Within transition-state theory on optB88-vdW//r2SCAN+rVV10, (cyclopentadienyl)tris(dimethylamido)hafnium adsorbed on a full inhibitor layer of (dimethylamino)trimethylsilane (bound by SiMe3(NMe2) + H* → SiC3H9* + C2H7N; 2.8 per nm²), less one molecule per cell, on a-SiO2 (4.1 OH/nm²) (A = 1.45 nm², P = 10 Pa) (remark: not checked against measurements; one patch of a glass that a learned potential made; the slab has a lower form; with estimated vibrations) is found to have a log10 of the equilibrium site occupancy (fraction of sites) by the intact molecule at 250 °C, neglecting reactions of -6.2.